DFT results

crystal & symmetry & theory & calculated least direct gap [eV] & calculated band gap with spin-orbit coupling [eV] \\
\hline
CuBSeS & Cc, no. 9 & HSE06 & 2.37 & 2.36 \\